| crystal | symmetry | case | method | remark | result |
|---|---|---|---|---|---|
| BaMgCO3F2 | P6_3/m | - | r²SCAN | without LO-TO splitting | top optical phonon 1477 cm-1 |
| SrAgAsO4 | Cmcm | lattice fixed to that of CaAgAsO4 | r²SCANh | - | computed smallest direct gap 3.759 eV |
| In4GeSb2Te | I-42m | - | PBEsol+D3(BJ) | - | volume 32.9 Å³/atom |
| Fe2Pd3Ag | P4/mmm | - | r²SCAN | - | net moment 1.22 μB/atom |
| V4CN | P-3m1 | on the lattice of Ta4CN | PBEsol+DMFT | - | largest lasting moment of a d shell in the paramagnet 0.335 μB; largest instantaneous moment of a d shell 1.956 μB; mass enhancement of the quasiparticles 1.458 |
| HfZrS3Se | Pm | - | LDA | - | lowest optical phonon at the zone centre (negative if imaginary) 67.54 cm⁻¹ |
| SrCu4P2 | R-3m | - | r²SCAN | - | density of states within about 0.2 eV of the Fermi level 0.202 states/eV per atom |
| Al4NP2As | Pm | - | GGA-PBEsol | - | volume 17.9 Å³/atom |
| CsRbGeBr2Cl2 | I4mm | - | HSE06 | - | density 3.358 g/cm³; mean distance to the nearest neighbour 2.867 Å; lattice constant a 5.517 Å; lattice constant c 16.95 Å; mean distance from Br to its nearest neighbour 2.759 Å; mean distance from Cl to its nearest neighbour 2.687 Å |
| InGa7Se6S2 | P3m1 | -1% axial strain in the [11-20] direction | r²SCAN+D3(BJ) | - | lowest optical phonon at the zone centre (negative if imaginary) 12.36 cm⁻¹ |
| Fe5Ni | P4/mmm | +3% uniaxial strain along [001] | LDA+SOC | not the ground state | density of states within about 0.2 eV of the Fermi level 0.977 states/eV per atom; largest spin moment on one atom 2.353 μB; largest orbital moment on one atom, in size 0.060 μB |
| Rb2InBiI6 | R3 | - | DSH | - | computed band gap 1.32 eV |
| InAl3N2Sb2 | Cm | - | r²SCAN | - | density 4.773 g/cm³; mean distance to the nearest neighbour 2.163 Å; lattice constant a 15.25 Å; lattice constant b 3.081 Å; lattice constant c 7.995 Å; β of the conventional cell 120.1 ° |
| Co3AlNi2 | P3m1 | - | HISS | - | density of states within about 0.2 eV of the Fermi level 0.294 states/eV per atom; spin polarisation near the Fermi level -18.70 %; largest spin moment on one atom 2.159 μB |
| cadmium hafnate | R-3 | (10-10) in-plane biaxial strain of +2.4% | PET-OMAD-S (machine-learned potential) | - | lowest optical phonon at the zone centre (negative if imaginary) 89.58 cm⁻¹ |
| C2H6Zn | P2_1/c | at 2 gigapascals | HSE06+D3 | - | computed smallest direct gap 5.683 eV |
| SrTiV2O8 | P-3m1 | - | GGA-PBEsol | doubtful | hole mass (harmonic mean over directions) 2.067 m_e |
| Mg2Hg3Se3Te2 | R3m | (0001) in-plane biaxial strain of -3% | r²SCAN | - | computed band gap 0.00 eV |
| K2CdSnS4 | I-42m | at 3 GPa | r²SCAN | - | static permittivity 8.0 |
| ZrNb2Si2C5 | R3m | - | HSE06 | - | computed band gap 0.00 eV |
| Zr2InN | R-3m | - | r²SCAN | - | volume 17.5 Å³/atom |
| TiTaAl | P6_3/mmc | - | HSE06 | - | density of states within about 0.2 eV of the Fermi level 0.238 states/eV per atom |
| InAl3Sb4 | Pmm2 | -1.6% axial strain in the [100] direction | GGA-PBEsol | - | volume 30.2 Å³/atom |
| LiAuAs2 | C2/m | - | GGA-PBEsol | without LO-TO splitting | top optical phonon 371 cm-1 |
| La4Au2O | I4/mmm | - | HSE12s | - | density of states within about 0.2 eV of the Fermi level 0.731 states/eV per atom |
| MoSbBi | I4/mmm | (001) in-plane biaxial strain of +1.5% | r²SCAN+D3(BJ) | - | energy relative to the unstrained cell 3.844 meV/atom; mean in-plane stress, positive in tension 1.749 GPa |
| MgCdIn | F-43m | - | LDA | - | density of states within about 0.4 eV of the Fermi level 0.381 states/eV per atom |
| BaHgIn3 | I-4m2 | - | MACE-MPA-0 (machine-learned potential) | - | bulk modulus 32 GPa |
| Co4AlInGaGe | Pmm2 | - | GGA-PBEsol | - | bulk modulus 174 GPa |
| V2In | I4/mmm | - | HSE06 | - | bulk modulus 149 GPa |
| Ni2SnO4 | Fd-3m | - | LDA | not the ground state | computed band gap 0.00 eV |
| LaLuScMg3 | I4/mmm | - | HISS | - | volume 27.2 Å³/atom |